DFT results

Task: estimate the HSE12s result for a (11-20) slab of ZnAlAsSe (R3m, No. 160) (thickness t = 8.0 Å) (remark: doubtful: it includes the strain energy of another functional's geometry).
Answer: E_surf 0.61 J m⁻²

Q: What does DFT (r2SCAN) give for a (001) slab of HfB12 (Fm-3m, No. 225) (thickness t = 3.7 Å)?
A: The E_surf is 3.85 J m⁻².

Q: What does PET-MAD-S 1.6 (machine-learned potential) give for a (10-10) slab of BaLa2Se3 (P-3m1, No. 164) (thickness t = 11.3 Å)?
A: The E_surf is 1.13 J m⁻².

Task: estimate the DFT (LDA) result for a (110) slab of NbVRu2 (P4/mmm, No. 123) (thickness t = 6.2 Å) (remark: doubtful: it includes the strain energy of another functional's geometry).
Answer: E_surf 3.16 J m⁻²

Task: estimate the r2SCAN+rVV10 result for the (10-10) surface of Ti2Co3Ga (P-3m1) (7.1 Å film) (remark: doubtful: it includes the strain energy of another functional's geometry).
Answer: E_surf 2.92 J m⁻²

Task: estimate the DFT (r2SCAN) result for a (100) slab of NbWGe2Si2 (C2/m, No. 12) (thickness t = 12.2 Å).
Answer: E_surf 1.74 J m⁻²

Q: What does DFT (r2SCAN) give for the (100) surface of V7Co (I4/mmm) (10.3 Å film)?
A: The E_surf is 2.81 J m⁻².

Task: estimate the SCAN+rVV10 result for a (101) slab of Y2Pd2Al (P4/mbm, No. 127) (thickness t = 11.7 Å) (remark: doubtful: it includes the strain energy of another functional's geometry).
Answer: E_surf 1.45 J m⁻²

Q: What does HSEsol give for a (100) slab of Ca2CdAsSb (Cmc21, No. 36) (thickness t = 8.8 Å) (remark: doubtful: it includes the strain energy of another functional's geometry)?
A: The E_surf is 0.83 J m⁻².

Task: estimate the DFT-PBEsol result for a (100) slab of CaGa4 (I4/mmm, No. 139) (thickness t = 10.8 Å).
Answer: E_surf 0.75 J m⁻²

Task: estimate the PET-OMat-S (machine-learned potential) result for the (100) surface of EuFeO3 (Pnma) (8.0 Å film) (remark: not the ground state).
Answer: E_surf 0.88 J m⁻²

Q: What does PBEsol+D3(BJ) give for a (001) slab of monazite-type SrSeO4 (thickness t = 3.5 Å) (remark: doubtful: it includes the strain energy of another functional's geometry)?
A: The E_surf is 0.53 J m⁻².

Q: What does DFT-PBEsol give for a (110) slab of Pb5SnS6 (P2/m, No. 10) (thickness t = 10.8 Å)?
A: The E_surf is 0.43 J m⁻².

Task: estimate the hybrid DFT (HSE06) result for a (11-20) slab of MgHgTe2 (P3m1, No. 156) (thickness t = 6.9 Å).
Answer: E_surf 0.22 J m⁻²

Task: estimate the hybrid DFT (HSE06) result for a (010) slab of Ta2Se3 (P21/m, No. 11) (thickness t = 5.0 Å) (remark: doubtful: it includes the strain energy of another functional's geometry).
Answer: E_surf 0.67 J m⁻²

Q: What does DFT (r2SCAN) give for the (110) surface of ZrRuCoGa (F-43m) (8.6 Å film)?
A: The E_surf is 2.16 J m⁻².

Q: What does LAK give for a (010) slab of RaSrCdSb2 (Cmc21, No. 36) (thickness t = 9.4 Å) (remark: doubtful: it includes the strain energy of another functional's geometry)?
A: The E_surf is 0.51 J m⁻².

Task: estimate the hybrid DFT (HSE06) result for a (110) slab of YNiF5 (C2/c, No. 15) (thickness t = 10.1 Å) (remark: not the ground state).
Answer: E_surf 0.82 J m⁻²

Task: estimate the DFT (r2SCAN) result for a (110) slab of TiCo2Sn (P4/mmm, No. 123) (thickness t = 8.7 Å) (remark: doubtful: it includes the strain energy of another functional's geometry).
Answer: E_surf 1.29 J m⁻²

Task: estimate the PET-MAD-S 1.6 (machine-learned potential) result for the (100) surface of Cs2ZnSnTe4 (I-42m) (13.5 Å film).
Answer: E_surf 0.20 J m⁻²

Task: estimate the PBEsol+D3(BJ) result for a (10-10) slab of CsKNaP (P-3m1, No. 164) (thickness t = 13.5 Å) (remark: doubtful: it includes the strain energy of another functional's geometry).
Answer: E_surf 0.62 J m⁻²

Q: What does DFT (LDA) give for the (10-10) surface of Sc2ZrO (P63/mmc) (10.9 Å film) (remark: doubtful: it includes the strain energy of another functional's geometry)?
A: The E_surf is 1.84 J m⁻².

Task: estimate the r2SCAN+rVV10 result for a (111) slab of Fr2WBr6 (Fm-3m, No. 225) (thickness t = 18.5 Å).
Answer: E_surf 0.18 J m⁻²

Q: What does MS1 give for a (100) slab of V3Si2 (P4/mbm, No. 127) (thickness t = 12.6 Å) (remark: doubtful: it includes the strain energy of another functional's geometry)?
A: The E_surf is 2.70 J m⁻².